crystal & space group & theory & remark & result \\
\hline
hexagonal SrAgSn intermetallic & No. 189 & PET-MAD-S 1.6 (machine-learned potential) & - & Voigt–Reuss–Hill shear modulus 19.90 GPa; Young's modulus (Voigt–Reuss–Hill average) 51.65 GPa; C11 65.22 GPa; C12 25.00 GPa; C13 35.62 GPa; C33 60.98 GPa \\
orthorhombic Al$_{8}$N$_{7}$As & No. 42 & r²SCAN & - & Voigt–Reuss–Hill shear modulus 109.2 GPa; Young's modulus (Voigt–Reuss–Hill average) 272.6 GPa; Poisson's ratio ν$_{H}$ in the Hill approximation 0.248; empirically predicted hardness H$_{V}$ 16.49 GPa; longitudinal sound speed in the polycrystalline material 9.658 km/s \\
tetragonal VAu$_{6}$Ni intermetallic & No. 123 & MACE-MPA-0 (machine-learned potential) & - & Voigt–Reuss–Hill shear modulus 31.19 GPa; Young's modulus (Voigt–Reuss–Hill average) 86.63 GPa; maximum phonon frequency at Γ (simulation cell) 156.1 cm⁻¹; Poisson's ratio ν$_{H}$ in the Hill approximation 0.389; longitudinal sound speed in the polycrystalline material 3.284 km/s; isotropic aggregate V$_{S}$ 1.401 km/s \\
CaYPTe & R3m & SevenNet-0 (machine-learned potential) & - & Voigt–Reuss–Hill shear modulus 28.71 GPa; Young's modulus (Voigt–Reuss–Hill average) 73.09 GPa; C11 92.23 GPa; C12 33.36 GPa; C13 36.74 GPa; C33 85.11 GPa \\
rhombohedral YGaB$_{2}$O$_{6}$ & No. 148 & MACE-MPA-0+D3(BJ) (machine-learned potential) & - & Voigt–Reuss–Hill shear modulus 72.59 GPa; Young's modulus (Voigt–Reuss–Hill average) 189.2 GPa; C11 324.2 GPa; C12 126.6 GPa; C13 99.77 GPa; C33 195.3 GPa \\
tetragonal Cr$_{4}$MgGa intermetallic & No. 129 & PET-OMat-S (machine-learned potential) & not the ground state & Voigt–Reuss–Hill shear modulus 65.32 GPa; Young's modulus (Voigt–Reuss–Hill average) 157.9 GPa; C11 189.8 GPa; C12 53.82 GPa; C13 43.26 GPa; C33 158.6 GPa \\
CaPdCu & Imma & SevenNet-0 (machine-learned potential) & - & Voigt–Reuss–Hill shear modulus 20.86 GPa; Young's modulus (Voigt–Reuss–Hill average) 57.78 GPa; Poisson's ratio ν$_{H}$ in the Hill approximation 0.385; longitudinal sound speed in the polycrystalline material 4.173 km/s; isotropic aggregate V$_{S}$ 1.805 km/s; elastic Debye temperature θ$_{D}$ 231.0 K \\
cubic ErOH & No. 216 & MACE-MPA-0 (machine-learned potential) & doubtful: the cell is unstable against strain in DFT & Voigt–Reuss–Hill shear modulus 70.08 GPa; Young's modulus (Voigt–Reuss–Hill average) 178.5 GPa; C11 237.8 GPa; C12 78.13 GPa; C44 64.25 GPa; Poisson's ratio ν$_{H}$ in the Hill approximation 0.274 \\